RbPO3 in P21/c, holes by HSE06 + SOC (remark: The holes are so heavy that they may hop rather than move in bands, which the calculation assumes) → 300 K Seebeck coefficient when doped to 1e+18 carriers per cubic centimeter 754 μV/K, 300 K Seebeck coefficient when doped to 1e+19 carriers per cubic centimeter 555 μV/K, 300 K Seebeck coefficient when doped to 1e+20 carriers per cubic centimeter 357 μV/K, 300 K Seebeck coefficient when doped to 1e+21 carriers per cubic centimeter 163 μV/K
PbBAsO5 in P3_1, trigonal, holes in the valence band by r2SCAN + SOC → 300 K Seebeck coefficient when doped to 1e+18 carriers per cubic centimeter 683 μV/K, 300 K Seebeck coefficient when doped to 1e+19 carriers per cubic centimeter 485 μV/K, 300 K Seebeck coefficient when doped to 1e+20 carriers per cubic centimeter 286 μV/K, 300 K Seebeck coefficient when doped to 1e+21 carriers per cubic centimeter 89 μV/K